Computed values

Q: What does rev-vdW-DF2 give for Ru(CH2CHCH2)2(cod) adsorbed on Ru(0001) (cod: 1,5-cyclooctadiene)?
A: The change in zero-point energy upon adsorption is -0.12 eV, the net atoms-in-molecules (AIM) charge of the adsorbate is -0.08 e, the Δφ on adsorption at 1.59 nm² per adsorbate is -1.18 eV and the highest adsorbate normal-mode frequency (harmonic approximation) is 3109 1/cm.